Computed values

hybrid DFT (HSE06) run on orthorhombic Si2CN4 (silicon carbodiimide nitride) (#41), Ba_Si defect (remark: this charge state isn't settled) finished: nearest-neighbour distance d_NN of Ba (neighbour: N), charge -1 = 2.52 Å, Δr(Ba) from the lattice site, q = -1 = 1.54 Å, nearest-neighbour distance d_NN of Ba (neighbour: N), charge -2 = 2.51 Å, Δr(Ba) from the lattice site, q = -2 = 1.32 Å